OH-terminated m-HfO$_{2}$(001) (7.6 bridging OH nm⁻²), surface Hf atom (bonded to 6 O, and to N of the adsorbate; 0.9 Å below the adsorbate-free surface's top heavy atom) beside the adsorbed product of the step O-H* + Hf(NEtMe)4 → O-Hf(NEtMe)3* + HNEtMe, surface concentration Γ = 0.95 nm⁻² by r2SCAN on r2SCAN+rVV10 geometries (remark: the product may have lower forms) → initial-state Bader charge of Hf (no core hole) 2.64 e, Q$_{Bader}$ of Hf (final state, incl. core-hole charge) 2.75 e
α-cristobalite SiO2(101) with 4.9 single silanols per nm², Hf atom (in Cl2HHfS; bonded to 2 Cl and S, and to 2 O of the surface) of the adsorbed product of the step O-HfCl3* + H2S → O-HfCl2(SH)* + HCl (earlier: HfCl4 binds at O-H and loses Cl as HCl), coverage 0.61 per nm² by r2SCAN on r2SCAN+rVV10 geometries (remark: the product may have lower forms) → initial-state Bader charge of Hf (no core hole) 2.42 e, Q$_{Bader}$ of Hf (final state, incl. core-hole charge) 2.44 e, extra electrons in the adsorbate's Bader volumes with the core hole relative to the ground state (overestimate of charge transfer) 0.29